crystal; system; functional; remark; log10 of the forward rate coefficient in s⁻¹ at 200 °C; log10 of the forward rate coefficient in s⁻¹ at 300 °C; log10 of the forward rate coefficient in s⁻¹ at 400 °C; log10 of the reactive sticking coefficient at 300 °C, neglecting site blocking by the layer
CO2* dissociation to CO* + O* on O/Ir(211) with an initial coverage of 9.1 O atoms/nm²; 1.09 nm² cell; harmonic transition-state theory on r2SCAN+rVV10//rev-vdW-DF2; "the same calculation in rev-vdW-DF2 missed its lab check on clean surfaces' barriers; the layer has a lower arrangement that the search missed; the layer rearranges into a higher form than its reference, and a lower one may exist; the search may have missed a lower arrangement of the layer"; 0.3; 2.0; 3.2; -8.6